{"formula": "gaseous CH2FCH2F", "case": "name: 1,2-difluoroethane", "xc": "ωB97M-V//ωB97X-D3(BJ)", "remark": "the ion is at best metastable", "F 2p component of the MO hosting the attached electron after dissociation of the anion [%]": 49, "C 2p component of the MO hosting the attached electron after dissociation of the anion [%]": 45, "RMS orbital radius r_rms of the additional electron in the fragmented negative ion [angstrom]": 1.9}